Computed values

Sn migration by the vacancy mechanism in TaSi2 (P6222) (on Si's site, paired with a vacancy of Si) was studied in r²SCAN, where its Bader charge of Sn in the lowest-energy configuration equals -0.12 e, its magnetic moment of Sn in the lowest-energy state equals 0 μB, its relaxation volume in the lowest-energy state equals 7.5 Å^3, its shortest Sn-Ta distance in the lowest-energy state equals 2.66 Å and its shortest Sn-Si distance in the lowest-energy state equals 2.68 Å.

A Sn atom (in C3H9O3Sn; bonded to 3 O, and to 2 O of the surface) of the adsorbed product of the step O-H* + Sn(OMe)4 → O-Sn(OMe)3* + MeOH on hydroxylated w-ZnO(0001) with a bridging OH coverage of 5.6 nm⁻² (coverage 0.92 per nm²) was studied in r2SCAN on r2SCAN+rVV10 geometries (remark: the slab has an unscreened polarization field; the product may have lower forms), where its ground-state QTAIM charge of Sn equals 2.44 e, its Q_Bader of Sn (final state, incl. core-hole charge) equals 2.71 e and its Bader electron gain ΔN of the adsorbate in response to core ionization (overestimates the transferred charge) equals 0.38.

Within r²SCAN, Na on Sn's site next to interstitial H in α-SnO (P4/nmm) (charge 0, atom: Sn with 3 O at 2.11 to 2.20 Å, 3.7 Å from the defect) is found to have a Sn Bader charge q (ground state) of 1.27 e and a shift in the QTAIM atomic charge of Sn from its value in the defect-free crystal of -0.05 e.

an Sn atom dissolved interstitially in amorphous ZrB2 (relaxed from the largest voids, mean over sites) was studied in r²SCAN (remark: a learned potential made the glass), where its electrons lost by Sn at the lowest-barrier hop's transition state (Bader analysis) equals -0.20 e, its volume enclosed by the zero-flux surfaces around Sn at the lowest-barrier hop's saddle point equals 21.7 Å^3, its magnetic moment of Sn at the saddle point of the lowest-barrier hop equals 0 μB and its distance from Sn to its nearest atom at the easiest hop's saddle equals 2.22 Å.

Within r²SCAN, an Sn atom dissolved interstitially in amorphous Ta2O5 (charge +2, mean over cells' lowest sites) (remark: a learned potential made the glass) is found to have a net Bader charge of Sn of 1.53 e and a spin moment of the whole cell (N↑ − N↓) of 0.0 μB.

Within r²SCAN, vacancy-mediated Sn diffusion in IrAl (Pm-3m) (on Al's site, paired with a vacancy of Al) is found to have a Bader charge of Sn in the lowest-energy configuration of 1.06 e, a magnetic moment of Sn in the lowest-energy state of 0 μB, a relaxation volume in the lowest-energy state of 1.2 Å^3, a shortest Sn-Ir distance in the lowest-energy state of 2.61 Å and a shortest Sn-Al distance in the lowest-energy state of 3.03 Å.

Within r²SCAN, an Sn atom dissolved interstitially in amorphous W50Si20N30 (relaxed from the largest voids, mean over sites) (remark: a learned potential made the glass) is found to have a Bader charge of Sn at rest of 0.13 e, a Bader volume of Sn at its equilibrium site of 18.5 Å^3, a m_Sn at the local minimum of 0 μB and a first-neighbour distance of the Sn atom at its local energy minimum of 2.65 Å.

Within r²SCAN, vacancy-mediated Sn diffusion in molybdenum monocarbide (P-6m2) (on Mo's site, paired with a vacancy of Mo) is found to have a QTAIM (Bader) net atomic charge of Sn at the saddle point of 1.47 e, a Sn magnetic moment at the saddle point of 0 μB, a V_rel (saddle point) of 5.4 Å^3, a shortest Sn-C interatomic distance at the saddle point of 2.27 Å and a shortest Sn-Mo interatomic distance at the saddle point of 2.82 Å.

Within r²SCAN, Nb-site Sn in amorphous Ni60Nb40 (mean over sites) (remark: a learned potential made the glass) is found to have a net Bader charge of Sn of -0.06 e, a QTAIM atomic volume of Sn of 18.8 Å^3, an on-site magnetic moment of Sn of 0 μB and a d_min(Sn–X), X = any neighbouring atom of 2.62 Å.

Within r²SCAN, an Sn atom dissolved interstitially in amorphous Si4O5N2 (charge 0, mean over cells) (remark: a learned potential made the glass) is found to have a q_Bader(Sn) at the migration saddle of 1.17 e, a total spin magnetic moment at the top of the migration barrier of 0.0 μB, a distance between Sn and the closest neighboring atom in the activated state of migration of 2.12 Å and an E_strain(TS) of the amorphous host, migration of 4.80 eV.

Vacancy-mediated Sn diffusion in titanium disilicide (Cmcm) (on Si's site, paired with a vacancy of Si, axes a < c < b) was studied in r²SCAN, where its QTAIM (Bader) net atomic charge of Sn at the saddle point equals -0.17 e, its Sn magnetic moment at the saddle point equals 0 μB, its V_rel (saddle point) equals 5.5 Å^3, its shortest Sn-Si interatomic distance at the saddle point equals 2.62 Å and its shortest Sn-Ti interatomic distance at the saddle point equals 2.71 Å.

Within r²SCAN, Sn_Ti in titanium carbide (Fm-3m) is found to have a Sn Bader charge of 1.84 e, an atomic magnetic moment of tin of 0 μB and a shortest tin-carbon distance of 2.24 Å.